First-principles data

According to r2SCAN+rVV10, the (101) surface plane of In2Te in P4/nmm (remark: perhaps lowered by a distortion) has a γ_surf of 0.3 J m-2. At the r2SCAN level, the (100) surface plane of K2TiTeO6 in Fm-3m shows a γ_surf of 0.8 J m-2. At the r2SCAN+rVV10 level, the (11-2) surface of NO2F in Cc shows a γ_surf of 0.1 J m-2. According to r2SCAN+rVV10, the (101) surface plane of KNaAl2Sb8 in P2_1/m (remark: perhaps lowered by a distortion) has a γ_surf of 0.5 J m-2. According to r2SCAN, the (10-10) surface plane of ScWN3 in R3c has a γ_surf of 1.8 J m-2. At the r2SCAN level, the (101) surface plane of kesterite Ag2FeSnS4 (remark: may be polar) shows a γ_surf of 0.4 J m-2. According to PBEsol, the (11-20) surface of Zn3BeB6O13 in R3m has a γ_surf of 1.3 J m-2. At the r2SCAN level, the (010) surface plane of Sc4MgAg3 in Pmmm shows a γ_surf of 1.2 J m-2. According to r2SCAN+rVV10, the (001) surface plane of Ca3Rh in C2/m has a γ_surf of 0.4 J m-2. According to r2SCAN+rVV10, the (110) surface plane of Hg2GaCl5 in P2/c has a γ_surf of 0.2 J m-2. At the r2SCAN level, the (100) surface plane of ZrW2N4 in Cc (remark: may be polar) shows a γ_surf of 2.6 J m-2. According to r2SCAN, the (110) surface plane of CaCuNiO4 in Pnma has a γ_surf of 1.4 J m-2. At the r2SCAN+rVV10 level, the (111) surface of Cs2Ge2Te5 in P213 shows a γ_surf of 0.2 J m-2. At the r2SCAN level, the (211) surface plane of YMgAu4 in F-43m shows a γ_surf of 0.9 J m-2. According to r2SCAN, the (110) surface plane of PbGe3O8 in Cmmm has a γ_surf of 0.9 J m-2. At the r2SCAN level, the (013) surface plane of TaNiIr in Pnma (nonmagnetic calculation) shows a γ_surf of 2.4 J m-2. According to r2SCAN, the (10-11) surface of Mg2Ir3Sb in P-3m1 has a γ_surf of 1.5 J m-2. According to r2SCAN+D4, the (01-15) surface plane of Sb8Se3 in R-3m has a γ_surf of 0.4 J m-2. At the r2SCAN+rVV10 level, the (102) surface of chalcopyrite MgSiP2 in I-42d shows a γ_surf of 1.0 J m-2. According to r2SCAN, the (211) surface of Nb6RhAl in Pm-3 has a γ_surf of 2.4 J m-2. According to r2SCAN+rVV10, the (0001) surface plane of Cs2Au6Br in P-3 (another termination) has a γ_surf of 0.6 J m-2. At the r2SCAN level, the (110) surface of Mg3InGaSn3Sb8 in P-4 shows a γ_surf of 0.5 J m-2. According to r2SCAN, the (01-18) surface of CoAl(BO3)2 in R32 (no spin) has a γ_surf of 1.2 J m-2. At the r2SCAN level, the (211) surface plane of Ag2Se in I4_132 (remark: perhaps lowered by a distortion) shows a γ_surf of 0.4 J m-2.